Simulation summary

PbSnSTe (space group Pmm2) was studied in DFT (PBEsol), where its theoretical electronic band gap equals 0.0 eV.

In6GaAs7 (space group R3m) was studied in PET-MAD-S 1.6 (machine-learned potential), where its formation energy equals -0.4 eV per atom.

IrNi2CuAl2 (space group P-4m2) (on the lattice of IrPt2CuAl2) was studied in revPBE (remark: doubtful), where its electronic density of states near the Fermi level (within about 0.2 eV) equals 0.870 states/eV per atom.

Within DFT-LDA, TiSnS4 (space group I-4) (+3% [001] uniaxial strain) is found to have an elastic strain energy of 1.751 meV atom⁻¹ and a uniaxial stress (+ tensile, − compressive) of 0.836 GPa.

B2 CoFe (space group Pm-3m) was studied in EAM (force field) (remark: without LO-TO splitting), where its maximum zone-center phonon frequency (no LO-TO splitting) equals 288 1/cm.

Within PET-MAD-S 1.6 (machine-learned potential), Pb2ZrTiO6 (space group P4mm) (-2% uniaxial strain along [110]) is found to have an elastic strain energy of 2.829 meV atom⁻¹ and a uniaxial stress (+ tensile, − compressive) of -3.254 GPa.

forsterite (magnesium orthosilicate) (-1.6% [100] uniaxial strain) was studied in DFT (PBEsol), where its CBM effective mass equals 0.41 mₑ.

Within CHGNet 0.3.0 (machine-learned potential), MgCdZn4O6 (space group P3m1) is found to have an average volume per atom of 13 Å^3/atom.

Within DFT (PBE), TiWO5 (space group Pmn21) (+2% [010] uniaxial strain) is found to have a d_max from O to its first coordination shell of 2.007 angstrom and a mean strain normal to the load axis of -0.329 %.

Within MACE-MPA-0 (machine-learned potential), LiAgCO3 (space group P1) (ordered, space group P1, 67% unlike pairs) (remark: doubtful: it relaxed to a cell whose proportions differ from the given one's by over 8%) is found to have a K_0 of 31 GPa.

Within MACE-MPA-0 (machine-learned potential), TiVFe2 (space group P4/mmm) (+3.6% [001] uniaxial strain) is found to have an elastic strain energy of 9.315 meV atom⁻¹ and a uniaxial stress (+ tensile, − compressive) of 6.559 GPa.

In the lab, SiO2 (P42/mnm) shows a formation enthalpy of -874.4 kJ/mol (stishovite, 298 K). stishovite (SiO2) (space group P42/mnm) was studied in AM05, where its formation energy equals -2.8 eV per atom.

Within DFT (PBEsol), ZrCo6Ge3Si3 (space group P-6m2) (-0.8% [1-100] uniaxial strain) is found to have an electronic density of states near the Fermi level (within about 0.4 eV) of 0.688 states/eV per atom, an elastic strain energy of 0.811 meV atom⁻¹ and a uniaxial stress (+ tensile, − compressive) of -2.498 GPa.

InAlO3 (space group R3) ((0001) plane strained biaxially by +0.75%) was studied in DFT (PBEsol), where its elastic strain energy equals 1.498 meV atom⁻¹ and its mean in-plane stress σ_∥ (positive = tensile) equals 3.250 GPa.

Within DFT-LDA, WTi3O8 (space group C2/m) (+2% (001) biaxial strain, out-of-plane dimension fixed) is found to have a magnetization M of 0.0 μB per atom.

Within DFT (r2SCAN), Tl3SbS3 (space group R3m) (+0.75% uniaxial strain along [11-20]) is found to have an elastic strain energy of 0.111 meV atom⁻¹ and a uniaxial stress (+ tensile, − compressive) of 0.150 GPa.